Simulation summary

According to LAK on r²SCAN geometries, an O atom (bonded to 2 In, 1 Ga and 1 Zn; to 2 In and 1 Ga without the defect; 3.50 Å from the defect) at interstitial H (charge -1; as a hydroxyl; nearest metals Ga at 2.5 Å, In at 2.7 Å, In at 2.9 Å, In at 2.9 Å and Zn at 3.0 Å) in am-InGaZnO4 (remark: such values missed their lab check; a learned potential made the glass; it may ionize in a larger cell; metals trap two of the electrons, and in HSE06 such forms are almost never as stable as charge +1; includes a lasting rearrangement of the glass; the sign means little, as η is near 1) has a nuclear quadrupole coupling constant C_Q of ¹⁷O of 3.35 MHz.